Simulation summary

Crystal; Space group; System; Method; Remark; Result
halite-type Al₀.₆₇Sc₀.₃₃N with gadolinium replacing 16.7% of the host cations; -; stress-free, one quasi-random Al24Sc16Gd8N48 cell; DFT (LDA); the same calculation in r2SCAN+rVV10 missed its lab check; ΔE vs. wurtzite (B4) 56.5 meV per formula unit
monoclinic ordered Hf₀.₅Zr₀.₅O₂; Pc, No. 7; O self-interstitial, polar orthorhombic phase, Hf and Zr in alternate (001) planes, charge +1, spin 1/2, about C1 symmetry, nucleus: Zr with 7 O at 2.03 to 2.28 Å, 4.57 Å from the atom with the most spin; PBEsol on HSE06 geometries; this charge is never the stable one; "⁹¹Zr quadrupole coupling constant CQ 17.7 MHz; Voronoi spin population of the atom 0.003 electrons"
a-InGaO (In:Ga = 1:2); -; "Ga atom (bonded to 5 O; 3.70 Å from the defect) at an O vacancy holding one H (charge +1; as H on metal; the missing O was bonded to 2 In and 1 Ga; nearest metals Ga at 1.9 Å, In at 2.2 Å, In at 2.4 Å, Ga at 3.0 Å and Ga at 3.4 Å)"; LAK on r2SCAN geometries; "such values missed their lab check; a learned potential made the glass"; ⁷¹Ga quadrupole coupling C_Q (eQV_zz/h) 26.0 MHz
clean α-Al₂O₃(0001) slab; -; N atom (bonded to C and W) of intact adsorbed W(NtBu)2(NMe2)2, coverage 0.73 per nm²; HSE06 ΔSCF on r2SCAN+rVV10 geometries; "not checked against measurements; less sure, as electrons probably drifted into a level that the hole pulls down"; core-level N 1s binding-energy shift (relative to N bonded to C and W in gaseous W(NtBu)2(NMe2)2) 1.45 eV
hexagonal molybdenum phosphide (MoP); P6̄m2, No. 187; free-standing (0001) nanofilm (thickness 0.8 nm), 5 atomic layers, both faces P-terminated; RPBE on rescaled r2SCAN geometries; not checked against measurements; "excess energy with respect to bulk at 0 K with black P as the reference for surplus atoms 0.275 eV/atom; surface energy per nominal area at 0 K (excess atoms referenced to black phosphorus) 1.20 J/m2"
gas-phase dissociative electron attachment e⁻ + CF3COMe → CF3CO + CH3⁻; -; parent molecule: 1,1,1-trifluoroacetone; B2GP-PLYP-D3(BJ)//ωB97X-D3(BJ); not checked against measurements; thermochemical onset at 0 K 3.75 eV
c-CH(SiH₂)CHCHCHCH on CoSi₂(110) with mixed Co/Si termination; -; -; optB88-vdW//rev-vdW-DF2; the same calculation in rev-vdW-DF2 missed its lab check; formation energy relative to SiH₄(g), CH₄(g) and H₂(g) 4.16 eV
dissociation of gas-phase HfHCl₃⁺ into HfCl₃⁺ and H; -; -; ωB97M-V//ωB97X-D3(BJ); not checked against measurements; energy change on dissociation at 0 K 0.33 eV
amorphous In-Ga-Zn oxide (In:Ga:Zn = 3:1:2); -; random O atom, defect-free; r2SCAN with half a core hole; "such values missed their lab check; a learned potential made the glass"; "onset energy E_onset of the O K absorption edge at 0.25 Mb (average of 32 site values, 1 eV broadening, calibrated against the measured ZnO peak) 531.69 eV; lowest site-resolved O K-edge NEXAFS onset (32 sites, threshold of 0.25 Mb, spectra broadened by 1 eV and calibrated to the experimental peak of ZnO) 530.67 eV; maximum O K-edge absorption onset over 32 sites (cross-section threshold 0.25 Mb, 1 eV broadening, calibrated to the measured ZnO peak) 533.14 eV; standard deviation (1σ) of the O K-edge absorption onset over 32 sites 0.54 eV; O K-edge onset for O bonded to 3 In (σ = 0.25 Mb, 1 eV broadening, calibrated to expt. ZnO peak, avg. of 4 sites) 531.12 eV; O K-edge absorption onset averaged over the 8 sites bonded to 3 In and 1 Zn (0.25 Mb threshold, 1 eV broadening, calibrated to the measured ZnO peak) 531.68 eV"
gas-phase reaction MoCl2(OH)3 → MoCl(OH)3 + Cl; -; -; PBE0-D3(BJ); -; "bond dissociation enthalpy at 298 K 262.3 kJ mol⁻¹; reaction entropy ΔSr (298 K, 1 bar) 131 J/(mol K)"
F_O in amorphous Ga-Zn oxide (Ga:Zn = 2:1); -; at an O site originally bonded to Ga at 1.85 Å, Ga at 1.90 Å, Ga at 1.90 Å; HSE06 (relaxed in HSE06); "a learned potential made the glass; not checked against measurements; one site in one model"; "reaction energy for filling the oxygen vacancy with ½F₂ (charge state 0 → +1, Fermi level at the CBM, negative if favorable) -3.19 eV; reaction energy for filling the oxygen vacancy with ½F₂ (charge state +2 → +1, Fermi level at the CBM, negative if favorable) -4.75 eV"
Si(111):H (1 H per top Si); -; etch step (*Si)GeH2F + HCl(g) → *SiH + GeH2ClF(g) (HCl breaking the last Ge-Si back bond), 1.15 nm² cell; RPBE//r2SCAN+rVV10; r2SCAN+rVV10 missed its lab check on barriers; "activation barrier relative to the adsorbed reactants 1.76 eV; ETS (relative to separated reactants) 1.70 eV; Ea,rev (from adsorbed products) 2.07 eV"